{"formula": "PtN2S2", "sg": "C2/m, no. 12", "case": "n-type conduction", "xc": "r2SCAN with spin–orbit coupling", "Seebeck coefficient S at T = 600 K and doping concentration 1e+18 cm⁻³ [μV/K]": -796, "Seebeck coefficient S at T = 600 K and doping concentration 1e+19 cm⁻³ [μV/K]": -598, "Seebeck coefficient S at T = 600 K and doping concentration 1e+20 cm⁻³ [μV/K]": -399, "Seebeck coefficient S at T = 600 K and doping concentration 1e+21 cm⁻³ [μV/K]": -202}
{"formula": "ordered Hg0.5Cd0.5S", "sg": "P-4m2, no. 115", "case": "hole carriers", "xc": "HSE06 with spin–orbit coupling", "Seebeck coefficient S at T = 600 K and doping concentration 1e+18 cm⁻³ [μV/K]": 670, "Seebeck coefficient S at T = 600 K and doping concentration 1e+19 cm⁻³ [μV/K]": 472, "Seebeck coefficient S at T = 600 K and doping concentration 1e+20 cm⁻³ [μV/K]": 278, "Seebeck coefficient S at T = 600 K and doping concentration 1e+21 cm⁻³ [μV/K]": 109}